DFT results

Crystal	Space group	System	Method	Distance from N to Si (the 3 nearest Si) [Å]	Stretching force constant between N and Si (the 3 nearest Si) [eV/Å²]
beta-Si3N4	P63/m	6h N site	hybrid DFT (HSE06)	1.73	15.9